First-principles data

RuTaO5 (P21/c) by r2SCAN -> formation energy from the elements -2.03 eV per atom